According to PBEsol on r2SCAN+rVV10 geometries, a freestanding HfO2 membrane with (101) faces and 8 cation layers, derived from the polar oIII polymorph (Pca2_1) (polar c axis, coverage of 1 NH3 per 36 Å² on each face) (remark: not checked against measurements; it may have no barrier to the lower form; sensitive to the arrangement of H; only metastable) has a vacuum level at the polarization's positive face minus that at its negative face of -2.03 eV.
According to r2SCAN+rVV10, a freestanding Hf0.5Zr0.5O2 membrane with (111) faces and 3 cation layers, derived from the polar oIII polymorph (Pca2_1) (polar axis along c, alternating Hf and Zr planes, 1 OH⁻ adsorbed on the positive surface and 1 H⁺ on the negative surface per 45 Å² cell) (remark: not checked against measurements; sensitive to the arrangement of H) has a vacuum level at the polarization's positive face minus that at its negative face of 0.42 eV and a change in ionisation energy from the bare film (from the bulk band edge, mean of both faces) of -0.60 eV.